Hf$_{2}$VSi$_{2}$ (P4/mbm)
functional: r²SCAN
modulus of the V atomic spin moment with SO coupling: 1.06 μB